First-principles data

Calculations on GaCuI4 (space group I-4) with at 0 K, LDA yield a max. clamped EO coefficient rij of 8.14 pm/V, a maximum n³r (clamped) of 117.5 pm/V and a max. n³r^S/ε (ε parallel to the field) of 16.65 pm/V.
Calculations on BaSr2Al2Ge2 (space group Immm) with r²SCAN yield a shear modulus of 32 GPa and a Young modulus of 77 GPa.